Calculated properties

Q: What does PBEsol give for the band of the symmetric Si-H stretch of SiH2 bonded to Cl and Ge (one mode per cell) at the reacting site after the step SiH2Cl2(g) → SiH2Cl* + Cl* (at two bonded surface atoms (bare Ge and bare Ge)) on Si(110) slab with H atoms on the remaining surface sites (in-plane cell area of 1.3 nm²) (remark: not checked against measurements; the product may have lower forms; rough, from few k-points)?
A: The sum of the two in-plane components of the infrared intensity per cell is 97 km/mol.

Task: estimate the rev-vdW-DF2 result for the band of the O-H stretch of hydrogen-bonded OH bonded to Si (the lower in wavenumber of 2 such; one mode per cell) at the reacting site after the step O-H* + SiMe2(NMe2)2 → O-SiMe(NMe2)2* + CH4 on low-cristobalite SiO<sub>2</sub>(101) (single-silanol coverage: 4.9 nm⁻²) (in-plane cell area of 1.6 nm²) (remark: not checked against measurements; the product may have lower forms).
Answer: per-cell infrared absorption intensity for light polarized normal to the surface 1100 km/mol